BEEF-vdW on rev-vdW-DF2 geometries run on bare m-HfO₂(1̄11) surface, ordered monolayer of the phosphonic acid C18H39O3P (R-PO(OH)2 → RPO3H* + H*, R = octadecyl, H* on a surface anion) (remark: not checked against measurements; a small difference, which magnifies errors; at one density or more, a proton has passed between the heads, so the equation gives their average form; at one density or more, protons moved, so the layer isn't quite the equation's product) finished: reaction energy per additional molecule as coverage goes from 2.29 to 4.58 nm⁻² (negative if favourable) = -1.6 eV